Calculated properties

CaRh2ZnP (space group P4/nmm) by r²SCAN -> ρ 6.91 g/cc, energy relative to competing phases -9 meV atom⁻¹, cohesive energy 4.44 eV per atom, Fermi-level density of states 0.41 per eV per atom